Simulation summary

Ir(111) with one fcc-bound O atom per four top-layer Ir atoms (2×2 periodicity), surface O atom (bonded to Ir, and to Ti of the adsorbate; 0.8 Å above the adsorbate-free surface's top heavy atom) beside intact adsorbed TiBr4, adsorbate coverage of 0.98 per nm² / r²SCAN+rVV10 (remark: at best metastable, as a reacted form is lower; a bond of the surface opens) / bond length O-Ir 2.02 Å / bond length O-Ti (to the adsorbate) 1.71 Å